Simulation summary

When LaY3Sb2Se2 [Pm, No. 6] is calculated with r2SCAN (remark: without LO-TO splitting), the ω_max(Γ) is 184 cm⁻¹.